Calculated properties

Task: estimate the rev-vdW-DF2 result for the reaction AlCpI* → Al(Cp)* + I* on Al-terminated Ni2Al3(10-11).
Answer: Al-I bond length in the transition state (breaking bond) 3.90 Å, imaginary frequency of the transition state (magnitude, rigid slab) 7 cm^-1, net atomic Bader charges summed over the adsorbate in the transition state -1.85 e and ZPE correction to the forward barrier -0.01 eV

Task: estimate the rev-vdW-DF2 result for the reaction AlI3* → AlI2* + I* on Al/Sc-terminated Al3Sc(111) precovered with 2.5 (MeCp) per nm² (2.03 nm² cell) (remark: the surface itself rearranges; may include a further rebuilding of the surface).
Answer: Al-I bond length in the transition state (breaking bond) 3.61 Å, imaginary frequency of the transition state (magnitude, rigid slab) 11 cm^-1, net atomic Bader charges summed over the adsorbate in the transition state -1.17 e and ZPE correction to the forward barrier 0.00 eV

Task: estimate the rev-vdW-DF2 result for the decomposition of AlI* to Al* and I* on the (110) surface of CoAl, Al/Co-terminated and precovered with 6.6 O per nm² (0.91 nm² cell).
Answer: Al-I bond length in the transition state (breaking bond) 2.93 Å, imaginary frequency of the transition state (magnitude, rigid slab) 59 cm^-1, net atomic Bader charges summed over the adsorbate in the transition state 1.39 e and ZPE correction to the forward barrier -0.01 eV